Calculated properties

Calculations on ScGaZnO4 (R3m) (+1.5% biaxial strain in the (0001) plane, other dimensions held) with HISS yield a theoretical smallest direct gap of 5.044 eV.
With HSE06, we obtain for hexagonal Ca1 Ge1 In1 (P6₃/mmc) a lowest Γ-point phonon frequency excluding acoustic modes (imaginary reported as negative) of -79.40 cm^-1.
With BEEF-vdW, we obtain for trigonal Al1 B2 P2 Sb1 (P3m1) a harmonic average of the effective mass of holes over crystal directions of 0.286 m0, a VRH shear modulus G of 74.83 GPa, a Hill Young's modulus E_H of 179.7 GPa, a second-order elastic constant C11 of 199.2 GPa and a second-order elastic constant C12 of 46.90 GPa.
Calculations on Cu2NiSiO4 (P2/m) (-0.8% uniaxial strain along [001]) with HSE06 yield an average volume per atom of 10.0 Å^3/atom.